DFT results

PBEsol ΔSCF on r2SCAN+rVV10 geometries predicts that an N atom (in C9H24HfN3; bonded to 2 C and Hf) of the adsorbed product of the step Hf(NEtMe)4 → Hf(NEtMe)3* + NEtMe* on adsorbate-free β-Si3N4(0001) (coverage 0.67 × 10¹⁴ cm⁻²) (remark: its lab check passed, but had no case like this; the surface is metastable, as it has a lower form; the product may have lower forms) has a core-level N 1s binding energy (from the vacuum level of the adsorbate-free surface, calibrated to one measured line) of 404.66 eV and a core-level N 1s binding-energy shift (relative to the substrate's own line) of 1.84 eV.

HSE06 ΔSCF on r2SCAN+rVV10 geometries predicts that an N atom (bonded to 2 C, and to Si of the surface) of intact adsorbed pyridine on F/a-SiO2 at 4.1 F atoms nm⁻² (coverage 0.69 × 10¹⁴ cm⁻²) (remark: its lab check passed, but had no case like this; one small patch, and a learned potential made the glass; the surface is metastable, as it has a lower form) has a core-level N 1s binding energy (from the vacuum level of the adsorbate-free surface, calibrated to one measured line) of 406.27 eV.